Calculated properties

1. Al4 Ir1 Ni1 Ru4 (P4mm): r²SCAN density of states within about 0.4 eV of the Fermi level 0.782 states/eV per atom
2. Cr23C6 (Fm-3m): r²SCAN density of states within about 0.4 eV of the Fermi level 0.782 states/eV per atom
3. Mg<sub>2</sub>RuCoSb<sub>2</sub> (C2/c, monoclinic), neutral cobalt vacancy, 24-site supercell: HSE density of states within about 0.4 eV of the Fermi level 0.339 states/eV per atom, spin polarisation near the Fermi level 10.53 %
4. Sc<sub>5</sub>ZrIn<sub>4</sub> (P4/mmm, tetragonal), neutral indium-on-scandium antisite (site 3 of 3), 40-site supercell: r²SCAN density of states within about 0.4 eV of the Fermi level 0.760 states/eV per atom